1. a free-standing (100) film of 6 cation layers cut from antipolar orthorhombic (Pbca) HfO2, indexed on a 10.0 × 5.2 × 5.0 Å cell, at -1.5% biaxial strain, bare: r²SCAN+rVV10 (remark: not checked against measurements) absolute in-plane polar displacement of the cations with respect to the anions at mid-film 0.043 Å, magnitude of the out-of-plane cation–anion polar displacement at the film center 0.002 Å
2. freestanding (110)-oriented monoclinic Hf₀.₅Zr₀.₅O₂ (P21/c) thin film with a thickness of 3 cation layers, Hf and Zr in alternate planes, bare: r²SCAN+rVV10 (remark: not checked against measurements; it may have no barrier to the lower form; only metastable) absolute in-plane polar displacement of the cations with respect to the anions at mid-film 0.060 Å, magnitude of the out-of-plane cation–anion polar displacement at the film center 0.065 Å
3. a free-standing (101) film of 8 cation layers cut from tetragonal (P42/nmc) ZrO2, indexed on a 3.6 × 3.6 × 5.2 Å cell, with 4 × (O replaced by 2 F) on each face per 45 Å² cell: r²SCAN+rVV10 (remark: not checked against measurements; it may have no barrier to the lower form; only metastable) absolute in-plane polar displacement of the cations with respect to the anions at mid-film 0.026 Å, magnitude of the out-of-plane cation–anion polar displacement at the film center 0.009 Å
4. free-standing (100) film of 3 cation layers cut from body-centred tetragonal (P42/mnm) GaN, indexed on a 5.5 × 5.5 × 3.2 Å cell, bare: r²SCAN+rVV10 (remark: not checked against measurements) absolute in-plane polar displacement of the cations with respect to the anions at mid-film 0.021 Å, magnitude of the out-of-plane cation–anion polar displacement at the film center 0.000 Å